Simulation summary

## In-Ga-Zn oxide (amorphous, 4:1:1 metal atomic ratio), In atom (with a share of the trapped electrons; neighbours O at 2.06, 2.21, 2.25 and 2.29 Å; nearest metal In at 2.87 Å; 1.88 Å from the defect) at an O vacancy (charge 0; the missing O was bonded to 3 In and 1 Zn; nearest metals In at 1.9 Å, In at 2.2 Å, Zn at 2.5 Å, In at 2.6 Å and Ga at 3.2 Å)
HSE06 on r²SCAN geometries results
remark: such values missed their lab check, which had only other elements; a learned potential made the glass
quadrupole coupling C_Q of ¹¹⁵In: -308 MHz
field-gradient asymmetry η: 0.43

## amorphous In-Ga-Zn oxide (In:Ga:Zn = 2:1:3), Zn atom (bonded to 4 O; 3.35 Å from the defect) at an O vacancy holding one H (charge +1; as H on metal; the missing O was bonded to 3 In; nearest metals In at 2.1 Å, In at 2.2 Å, In at 2.6 Å, Ga at 2.7 Å and Ga at 3.2 Å)
LAK on r²SCAN geometries results
remark: such values missed their lab check; a learned potential made the glass
quadrupole coupling C_Q of ⁶⁷Zn: 23.1 MHz

## the reaction AlHBr2* → AlBr2* + H* on Al-terminated D023-ZrAl3(110)
harmonic transition-state theory on r²SCAN+rVV10//rev-vdW-DF2 results
remark: the same calculation in rev-vdW-DF2 missed its lab check on barriers
log10 of the forward rate constant in s⁻¹ (200 °C): 9.7
log10 of the forward rate constant in s⁻¹ (300 °C): 10.4
log10 of the forward rate constant in s⁻¹ (400 °C): 10.9
log10 of the backward rate constant in s⁻¹ (300 °C, per site at unit coverages): 11.6
log10 of the reaction probability per collision from the gas (300 °C): 0.0

## amorphous indium gallium oxide with an atomic In:Ga ratio of 2:1, O atom (bonded to 3 In at 2.05 to 2.14 Å), undefected host, quenched structure no. 7
r²SCAN with semicore states results
remark: such values missed their lab check; a learned potential made the glass
quadrupole coupling C_Q of ¹⁷O: 4.77 MHz

## amorphous silicon oxycarbide with 9% C and no H (modelled as Si42C10O64), reaction Si-C + CH3OH → Si-OCH3 + H-C of one molecule with one Si-C bond, at one 1.93 Å bond picked as typical, with the attacked Si bonded to 2 O and 2 C, and the leaving C to 4 Si at angles of 109°, 113° and 117° to the bond
transition-state theory on r²SCAN+rVV10 results
remark: not checked against measurements; the glass is a bond-switching model; other bonds change too; includes the molecule's move from another atom, where it may react more easily; no tunnelling or back reaction
log10 of the prefactor in s⁻¹ (including the zero-point term, 25 °C): 14.4
log10 of the rate constant in s⁻¹ (once the molecule is beside the bond, 400 °C): -16.9
log10 of the prefactor in s⁻¹ (including the zero-point term, 400 °C): 13.2
log10 of the rate constant in s⁻¹ (once the molecule is beside the bond, 900 °C): -4.5
log10 of the prefactor in s⁻¹ (including the zero-point term, 900 °C): 12.8

## SiH3SiH2 adsorbed on the (110) facet of Mo5Si3 with Si as the terminating layer
rev-vdW-DF2 results
shortest bond from adsorbate Si to surface Si: 2.28 Å

## gas-phase ion-pair formation e⁻ + Te(OiPr)2 → Te(OiPr)⁻ + OiPr⁺ (rearranged) + e⁻
r²SCAN-D4//ωB97X-D3(BJ) results
remark: not checked against measurements
thermochemical threshold energy at 0 K: 6.17 eV

## the gas-phase dissociative electron attachment e⁻ + Ru(CO)3(PH3) → Ru(CO)3⁻ + PH3
CCSD(T)//ωB97X-D3(BJ) results
remark: not checked against measurements; some of this molecule's thresholds have a large triples correction
thermochemical threshold energy at 0 K: -0.19 eV

## oxygen vacancy in amorphous indium–zinc oxide (In:Zn atomic ratio 1:2), mean over samples
HSE06 + transition-state theory with r²SCAN prefactors results
remark: a learned potential made the glass; not checked against measurements
log10 of the defect's diffusivity in cm²/s (at 100 °C, Fermi level at the conduction band minimum, with trapping at charge 0): -17.9
log10 of the defect's diffusivity in cm²/s (at 200 °C, Fermi level at the conduction band minimum, with trapping at charge 0): -14.4

## amorphous gallium zinc oxide with an atomic Ga:Zn ratio of 1:2, O atom (of a hydroxyl; neighbours Zn at 2.00 Å (which has 4 O), Zn at 2.06 Å (4 O), Ga at 2.12 Å (3 O); H at 0.996 Å; 1.0 Å from the defect) at interstitial H (charge -1; as a hydroxyl; nearest metals Zn at 2.5 Å, Ga at 2.5 Å, Zn at 2.6 Å, Ga at 2.7 Å and Zn at 2.8 Å)
r2SCAN results
remark: not checked against measurements; a learned potential made the glass; it may ionize in a larger cell; metals trap two of the electrons, and in HSE06 such forms are almost never as stable as charge +1; without the cell's charged background, about 0.2 eV higher per unit of positive charge; with the core hole its sign may differ
initial-state O 1s binding-energy shift (relative to its element's mean in the defect-free film): 0.63 eV
initial-state O 1s binding-energy shift (relative to the same atom without the defect): 1.00 eV

## alpha-alumina, chlorine-oxygen pair (Cl_O–O_i), charge 0, spin 1/2, about C1 symmetry, nucleus: O with 4 Al at 1.82 to 2.02 Å, 3.95 Å from the atom with the most spin
HSE06 results
remark: this charge is never the stable one
isotropic ¹⁷O hyperfine coupling a: -27.0 MHz
axial ¹⁷O hyperfine coupling b (A∥ = a + 2b): -6.32 MHz
quadrupole coupling eQVzz/h of ¹⁷O: 2.22 MHz
field-gradient asymmetry η: 0.29
net spin on the atom (in its Voronoi cell): 0.035 electrons
net s spin on the atom (in its PAW sphere): 0.003 electrons

## amorphous indium zinc oxide with an atomic In:Zn ratio of 2:1, O atom (bonded to 3 In at 2.04 to 2.17 Å), undefected host, quenched structure no. 7
r²SCAN with semicore states results
remark: such values missed their lab check; a learned potential made the glass
quadrupole coupling C_Q of ¹⁷O: 2.86 MHz